1. Sc2Ni3P4 (space group P-4m2): r2SCAN absorption of a small sphere in water (400 to 700 nm) 16 μm²/μm³, absorption of a small sphere in water (700 to 1350 nm) 5.9 μm²/μm³
2. tetragonal CaY₃Zn₄ (space group No. 123): r2SCAN absorption of a small sphere in water (400 to 700 nm) 17 μm²/μm³, absorption of a small sphere in water (700 to 1350 nm) 8.9 μm²/μm³
3. monoclinic NbMo₅ (space group No. 12): r2SCAN absorption of a small sphere in water (400 to 700 nm) 9.6 μm²/μm³, absorption of a small sphere in water (700 to 1350 nm) 3.9 μm²/μm³
4. hexagonal Mg₄RhIrSi₂ (space group No. 187): r2SCAN absorption of a small sphere in water (400 to 700 nm) 18 μm²/μm³, absorption of a small sphere in water (700 to 1350 nm) 4.2 μm²/μm³
5. Sr2AgZn2 (space group C2/m): r2SCAN absorption of a small sphere in water (400 to 700 nm) 37 μm²/μm³, absorption of a small sphere in water (700 to 1350 nm) 4.9 μm²/μm³
6. HfP2 (space group P4/nmm): r2SCAN absorption of a small sphere in water (400 to 700 nm) 10 μm²/μm³, absorption of a small sphere in water (700 to 1350 nm) 5.6 μm²/μm³
7. tetragonal La₄AuAl₃ (space group No. 123): r2SCAN absorption of a small sphere in water (400 to 700 nm) 16 μm²/μm³, absorption of a small sphere in water (700 to 1350 nm) 4.0 μm²/μm³
8. orthorhombic La₅YIn₆ (space group No. 71): r2SCAN absorption of a small sphere in water (400 to 700 nm) 17 μm²/μm³, absorption of a small sphere in water (700 to 1350 nm) 3.9 μm²/μm³
9. tetragonal Y₄Mg₃Ru (space group No. 123): r2SCAN absorption of a small sphere in water (400 to 700 nm) 20 μm²/μm³, absorption of a small sphere in water (700 to 1350 nm) 7.2 μm²/μm³
10. Remeika phase Sm₃Rh₄Sn₁₃: r2SCAN absorption of a small sphere in water (400 to 700 nm) 11 μm²/μm³, absorption of a small sphere in water (700 to 1350 nm) 3.7 μm²/μm³
11. orthorhombic Ca₂PdPtZn (space group No. 44): r2SCAN absorption of a small sphere in water (400 to 700 nm) 25 μm²/μm³, absorption of a small sphere in water (700 to 1350 nm) 8.6 μm²/μm³
12. orthorhombic Y₂CoIrSi₄ (space group No. 38): r2SCAN absorption of a small sphere in water (400 to 700 nm) 19 μm²/μm³, absorption of a small sphere in water (700 to 1350 nm) 7.1 μm²/μm³
13. tetragonal Sc₂Rh₄ZnIn (space group No. 123): r2SCAN absorption of a small sphere in water (400 to 700 nm) 17 μm²/μm³, absorption of a small sphere in water (700 to 1350 nm) 4.9 μm²/μm³
14. monoclinic Ba₃Ag₄Al₇ (space group No. 12): r2SCAN absorption of a small sphere in water (400 to 700 nm) 17 μm²/μm³, absorption of a small sphere in water (700 to 1350 nm) 5.2 μm²/μm³
15. ScRhPtSn (space group F-43m): r2SCAN absorption of a small sphere in water (400 to 700 nm) 15 μm²/μm³, absorption of a small sphere in water (700 to 1350 nm) 9.1 μm²/μm³
16. tetragonal Sr₂Ir₄InSb₃ (space group No. 115): r2SCAN absorption of a small sphere in water (400 to 700 nm) 23 μm²/μm³, absorption of a small sphere in water (700 to 1350 nm) 6.0 μm²/μm³